Task: estimate the PBEsol ΔSCF on r2SCAN+rVV10 geometries result for a surface Pt atom (bonded to 9 Pt, and to N of the adsorbate; 0.1 Å above the adsorbate-free surface's top heavy atom; one of 2 alike) beside the adsorbed product of the step NH3 → NH2* + H* (NH3 dissociates at a bond to H) on bare Pt(111) (coverage 0.94 per nm²) (remark: the program warned about the relaxation's electronic state; the product may have lower forms).
Answer: Pt 4f7/2 binding energy (referenced to the Fermi level, calibrated to one measured line) 71.32 eV and binding energy offset of the platinum 4f7/2 photoemission peak from the substrate's own peak 0.25 eV